Calculated properties

At the LAK on r²SCAN geometries level, an O atom (bonded to 3 In at 2.09 to 2.12 Å) in a-InGaZnO4 cooled at a rate of 3 × 10¹² K/s (pristine, quenched model 5) (remark: such values missed their lab check; a learned potential made the glass) shows a ¹⁷O quadrupole coupling C_Q (eQV_zz/h) of 4.11 MHz.